Calculated properties

When Ti3PtS8 in R-3m is calculated with r2SCAN+D3(BJ), the average volume per atom is 20 Å^3/atom. When Ti3Sn2N5 in C2/m is calculated with HSE, the computed electronic band gap is 0.0 eV. When MnRh2S4 in Fd-3m is calculated with GW (G0W0@HSE06), the computed direct band gap is 1.886 eV. When BaGa2PbO6 in R-3 is calculated with LDA, the enthalpy of formation is -2.1 eV/atom. When KCuZnO2 in C2/m is calculated with r²SCAN, the density of states within about 0.2 eV of the Fermi energy is 0.156 states/eV per atom. When UIr2Ge2 in I4/mmm is calculated with r²SCAN (remark: not the ground state), the density of states within about 0.2 eV of the Fermi energy is 0.587 states/eV per atom, the electron spin polarization in an energy window around EF is 39.70 % and the maximum local spin moment is 2.454 μB. When LuGe in Cmcm (on the lattice of YGe) is calculated with GGA-PBEsol, the polycrystalline shear wave velocity is 2.220 km/s and the Debye temperature ΘD from the average sound velocity is 260.7 K. We ran rMS-RPBEl on Mn2Co3Sn in P-3m1 and found that its density of states within about 0.2 eV of the Fermi energy is 0.456 states/eV per atom, its electron spin polarization in an energy window around EF is 61.47 % and its maximum local spin moment is 3.192 μB. We ran GGA-PBEsol on ordered CaAlSi0.5Ge0.5O4F in C2 and found that its bulk modulus is 123 GPa. We ran DD-PBE0 on zinc-blende BeSe in F-43m and found that its computed direct band gap is 5.523 eV. Experimentally, it has a smallest direct gap of 5.5 eV (zincblende, direct gap at zone centre). We ran SevenNet-0 (machine-learned potential) on MgSc2SiO6 in P-6m2 and found that its C44 is 100.7 GPa and its Hill-averaged Poisson ratio is 0.387. When C14H9I in Pnma (3 GPa) is calculated with DD-RSH-CAM, the computed direct band gap is 3.825 eV.